Task: estimate the r2SCAN meta-GGA result for Ti6TaPt5 [P2/m].
Answer: product of resistivity and electron mean free path along the least favourable axis 33.3 ×10⁻¹⁶ Ω m²

Task: estimate the r2SCAN meta-GGA result for Au4In3Ga4 [Immm, #71].
Answer: product of resistivity and electron mean free path along the least favourable axis 16.2 ×10⁻¹⁶ Ω m²

Task: estimate the r2SCAN meta-GGA result for Ag5Au4In [C2/m].
Answer: product of resistivity and electron mean free path along the least favourable axis 13.2 ×10⁻¹⁶ Ω m²

Task: estimate the r2SCAN meta-GGA result for Sr4NiGa3 [Pmm2, #25].
Answer: product of resistivity and electron mean free path along the least favourable axis 47.2 ×10⁻¹⁶ Ω m²

Q: What does r2SCAN meta-GGA give for FeRh4Zn3 [Pmmm]?
A: The product of resistivity and electron mean free path along the least favourable axis is 36.3 ×10⁻¹⁶ Ω m².

Q: What does r2SCAN meta-GGA give for Cu3GaSe4 [I-42m]?
A: The product of resistivity and electron mean free path along the least favourable axis is 16.5 ×10⁻¹⁶ Ω m².

Task: estimate the r2SCAN meta-GGA result for Pd7Ge2Bi [I4/mmm, #139].
Answer: product of resistivity and electron mean free path along the least favourable axis 16.6 ×10⁻¹⁶ Ω m²

Q: What does r2SCAN meta-GGA give for ScMn6AlGe5 [P-6m2, #187]?
A: The product of resistivity and electron mean free path along the least favourable axis is 59.5 ×10⁻¹⁶ Ω m².

Q: What does r2SCAN meta-GGA give for ScMn4Al8 [I4/mmm, #139]?
A: The product of resistivity and electron mean free path along the least favourable axis is 37.7 ×10⁻¹⁶ Ω m².

Q: What does r2SCAN meta-GGA give for La6Ni3Sn14 [Pmm2, #25]?
A: The product of resistivity and electron mean free path along the least favourable axis is 61.8 ×10⁻¹⁶ Ω m².

Q: What does r2SCAN meta-GGA give for RhIn3 [P4_2/mnm, #136]?
A: The product of resistivity and electron mean free path along the least favourable axis is 47.4 ×10⁻¹⁶ Ω m².

Task: estimate the r2SCAN meta-GGA result for Mg5Ag4Ga4 [I4/m].
Answer: product of resistivity and electron mean free path along the least favourable axis 15.3 ×10⁻¹⁶ Ω m²

Q: What does r2SCAN meta-GGA give for La4FeAg [C2/c, #15]?
A: The product of resistivity and electron mean free path along the least favourable axis is 37.3 ×10⁻¹⁶ Ω m² and the transport spin polarization is 15 %.

Task: estimate the r2SCAN meta-GGA result for Ti6IrSn [Amm2, #38].
Answer: product of resistivity and electron mean free path along the least favourable axis 36.3 ×10⁻¹⁶ Ω m²

Q: What does r2SCAN meta-GGA give for YScRu [I4mm, #107]?
A: The product of resistivity and electron mean free path along the least favourable axis is 43.5 ×10⁻¹⁶ Ω m².

Task: estimate the r2SCAN meta-GGA result for YNiIrSi2 [I-4m2, #119].
Answer: product of resistivity and electron mean free path along the least favourable axis 22.9 ×10⁻¹⁶ Ω m²

Q: What does r2SCAN meta-GGA give for LaRhPd [Imma, #74]?
A: The product of resistivity and electron mean free path along the least favourable axis is 18.1 ×10⁻¹⁶ Ω m².

Q: What does r2SCAN meta-GGA give for Tl3MnO6 [R-3, #148]?
A: The product of resistivity and electron mean free path along the least favourable axis is 62.8 ×10⁻¹⁶ Ω m² and the transport spin polarization is 10 %.

Q: What does r2SCAN meta-GGA give for Rh4Pt2In2B [I4/mmm, #139]?
A: The product of resistivity and electron mean free path along the least favourable axis is 10.5 ×10⁻¹⁶ Ω m².

Q: What does r2SCAN+rVV10 give for Tl3Mg2SbTe6 [C2/m, #12]?
A: The product of resistivity and electron mean free path along the least favourable axis is 35.6 ×10⁻¹⁶ Ω m².

Q: What does r2SCAN meta-GGA give for NbVRu [P4/nmm, #129]?
A: The product of resistivity and electron mean free path along the least favourable axis is 36.1 ×10⁻¹⁶ Ω m².

Q: What does r2SCAN meta-GGA give for PrMo2Si2C [P4/mmm, #123]?
A: The product of resistivity and electron mean free path along the least favourable axis is 17.5 ×10⁻¹⁶ Ω m².

Q: What does r2SCAN meta-GGA give for Fe4Pt5Al [P4/mmm, #123]?
A: The product of resistivity and electron mean free path along the least favourable axis is 14.8 ×10⁻¹⁶ Ω m² and the transport spin polarization is 45 %.

Q: What does r2SCAN meta-GGA give for NiPt3Cu2 [P4/mmm]?
A: The product of resistivity and electron mean free path along the least favourable axis is 20.3 ×10⁻¹⁶ Ω m².